Calculated properties

Compound; Symmetry; Theory; Remark; Mean electronic relative permittivity; Long-wavelength refractive index (mean over directions)
MgTiSe3; R-3; r2SCAN; doubtful; 13.33; 3.651